Within r2SCAN meta-GGA, a Zn atom (bonded to 4 O; 3.98 Å from the defect) at an O vacancy (charge 0; the missing O was bonded to 4 Zn; nearest metals Zn at 1.5 Å, Zn at 1.5 Å, Zn at 1.9 Å, Zn at 2.4 Å and Zn at 3.4 Å) in a-GaZnO (Ga:Zn = 1:5) (remark: such values missed their lab check; a learned potential made the glass) is found to have a ⁶⁷Zn quadrupolar coupling constant C_Q of -17.6 MHz and an EFG asymmetry parameter η of 0.78.
A Zn atom (bonded to 4 O; 3.70 Å from the defect) at an O vacancy (charge 0; the missing O was bonded to 2 In and 2 Zn; nearest metals In at 1.3 Å, Zn at 2.1 Å, In at 2.4 Å, Zn at 3.1 Å and Zn at 3.1 Å) in a-In–Ga–Zn–O with cation ratio In:Ga:Zn = 2:1:3 was studied in HSE06 on r2SCAN geometries (remark: such values missed their lab check; a learned potential made the glass), where its ⁶⁷Zn quadrupolar coupling constant C_Q equals 30.2 MHz.
Within r2SCAN meta-GGA, a Zn atom (bonded to 4 O at 1.90 to 1.97 Å) in a-InZnO (In:Zn = 1:5) (quenched structure 6, no defects) (remark: such values missed their lab check; a learned potential made the glass) is found to have a ⁶⁷Zn quadrupolar coupling constant C_Q of 20.9 MHz and an EFG asymmetry parameter η of 0.22.
Within LAK on r2SCAN geometries, a Zn atom (bonded to 4 O; 2.82 Å from the defect) at interstitial H (charge +1; as a hydroxyl; nearest metals Zn at 2.6 Å, In at 2.6 Å, Ga at 2.6 Å, In at 2.7 Å and Zn at 2.8 Å) in InGaZnO₄ in the amorphous phase (remark: such values missed their lab check; a learned potential made the glass; includes a lasting rearrangement of the glass) is found to have a ⁶⁷Zn quadrupolar coupling constant C_Q of 24.4 MHz.
A Zn atom (bonded to 3 O; to 4 O without the defect; 1.82 Å from the defect) at an O vacancy (charge 0; the missing O was bonded to 3 In and 1 Zn; nearest metals In at 1.6 Å, Zn at 1.8 Å, In at 2.0 Å, In at 2.9 Å and In at 3.7 Å) in amorphous In-Zn oxide (In:Zn = 2:1) was studied in r2SCAN meta-GGA (remark: such values missed their lab check; a learned potential made the glass; includes a lasting rearrangement of the glass), where its ⁶⁷Zn quadrupolar coupling constant C_Q equals 30.7 MHz and its EFG asymmetry parameter η equals 0.58.
Within r2SCAN meta-GGA, a Zn atom (bonded to 4 O at 1.88 to 2.07 Å) in a-GaZnO (Ga:Zn = 1:1) (quenched structure 8, no defects) (remark: such values missed their lab check; a learned potential made the glass) is found to have a ⁶⁷Zn quadrupolar coupling constant C_Q of 25.4 MHz and an EFG asymmetry parameter η of 0.43.
Within r2SCAN meta-GGA, a Zn atom (bonded to 4 O; 2.94 Å from the defect) at interstitial H (charge -1; as a hydroxyl; nearest metals In at 2.6 Å, Zn at 2.7 Å, In at 2.7 Å, Zn at 2.9 Å and Zn at 2.9 Å) in amorphous In-Zn oxide (In:Zn = 1:3) (remark: such values missed their lab check; a learned potential made the glass; it may ionize in a larger cell; metals trap two of the electrons, and in HSE06 such forms are almost never as stable as charge +1; includes a lasting rearrangement of the glass) is found to have a ⁶⁷Zn quadrupolar coupling constant C_Q of -20.1 MHz and an EFG asymmetry parameter η of 0.23.
Within r2SCAN meta-GGA, a Zn atom (bonded to 4 O at 1.90 to 2.13 Å) in a-In–Ga–Zn–O with cation ratio In:Ga:Zn = 1:1:4 (quenched structure 5, no defects) (remark: such values missed their lab check; a learned potential made the glass) is found to have a ⁶⁷Zn quadrupolar coupling constant C_Q of 46.3 MHz and an EFG asymmetry parameter η of 0.23.
A Zn atom (neighbours O at 1.97, 1.98, 1.98 and 2.01 Å; nearest metal Zn at 2.90 Å; 3.42 Å from the defect) at interstitial H (charge +1; as a hydroxyl; nearest metals Zn at 2.3 Å, In at 2.5 Å, In at 2.6 Å, In at 2.8 Å and In at 2.9 Å) in amorphous In-Zn oxide (In:Zn = 1:2) was studied in LAK on r2SCAN geometries (remark: such values missed their lab check; a learned potential made the glass), where its ⁶⁷Zn quadrupolar coupling constant C_Q equals 8.7 MHz and its EFG asymmetry parameter η equals 0.71.
A Zn atom (bonded to 4 O at 1.87 to 2.00 Å) in amorphous In-Ga-Zn oxide (In:Ga:Zn = 2:1:2) (defect-free, quenched sample 7) was studied in HSE06 on r2SCAN geometries (remark: such values missed their lab check; a learned potential made the glass; the sign means little, as η is near 1), where its ⁶⁷Zn quadrupolar coupling constant C_Q equals -19.7 MHz.
Within r2SCAN meta-GGA, a Zn atom (bonded to 5 O; 2.43 Å from the defect) at interstitial H (charge +1; as a hydroxyl; nearest metals Zn at 2.3 Å, Zn at 2.4 Å, Zn at 2.5 Å, Ga at 2.8 Å and Zn at 2.8 Å) in a-In–Ga–Zn–O with cation ratio In:Ga:Zn = 1:3:6 (remark: such values missed their lab check; a learned potential made the glass) is found to have a ⁶⁷Zn quadrupolar coupling constant C_Q of -20.4 MHz and an EFG asymmetry parameter η of 0.46.
Within r2SCAN meta-GGA, a Zn atom (bonded to 4 O at 1.89 to 2.03 Å) in a-GaZnO (Ga:Zn = 1:2) (quenched structure 6, no defects) (remark: such values missed their lab check; a learned potential made the glass) is found to have a ⁶⁷Zn quadrupolar coupling constant C_Q of 18.7 MHz and an EFG asymmetry parameter η of 0.65.
A Zn atom (bonded to 5 O; 3.87 Å from the defect) at interstitial H (charge +1; as a hydroxyl; nearest metals Zn at 2.2 Å, In at 2.5 Å, Zn at 2.5 Å, In at 2.5 Å and In at 2.6 Å) in amorphous In-Ga-Zn oxide (In:Ga:Zn = 5:1:6) was studied in LAK on r2SCAN geometries (remark: such values missed their lab check; a learned potential made the glass; the sign means little, as η is near 1), where its ⁶⁷Zn quadrupolar coupling constant C_Q equals -20.1 MHz.
A Zn atom (bonded to 4 O; 3.76 Å from the defect) at an O vacancy with one H 4.1 Å away (charge -1; as H on metal; the missing O was bonded to 2 Ga and 1 Zn; the metals nearest to the vacant site are Zn at 1.3 Å, Ga at 1.4 Å, Ga at 2.5 Å, Ga at 3.3 Å and Ga at 3.7 Å) in a-GaZnO (Ga:Zn = 2:1) was studied in HSE06 on r2SCAN geometries (remark: such values missed their lab check; a learned potential made the glass; metals trap two of the electrons; includes a lasting rearrangement of the glass), where its ⁶⁷Zn quadrupolar coupling constant C_Q equals -27.9 MHz.
Within r2SCAN meta-GGA, a Zn atom (bonded to 4 O at 1.94 to 2.03 Å) in a-In–Ga–Zn–O with cation ratio In:Ga:Zn = 10:1:1 (quenched structure 5, no defects) (remark: such values missed their lab check; a learned potential made the glass) is found to have a ⁶⁷Zn quadrupolar coupling constant C_Q of 19.3 MHz and an EFG asymmetry parameter η of 0.73.
Within LAK on r2SCAN geometries, a Zn atom (bonded to 4 O; 2.51 Å from the defect) at an O vacancy with one H 2.8 Å away (charge -1; as H on metal; the missing O was bonded to 4 In; the metals nearest to the vacant site are In at 1.7 Å, In at 2.0 Å, In at 2.2 Å, In at 2.4 Å and Ga at 3.4 Å) in amorphous In-Ga-Zn oxide (In:Ga:Zn = 3:2:1) (remark: such values missed their lab check; a learned potential made the glass; it may ionize in a larger cell; metals trap two of the electrons, and in HSE06 such forms are almost never as stable as charge +1) is found to have a ⁶⁷Zn quadrupolar coupling constant C_Q of 32.0 MHz.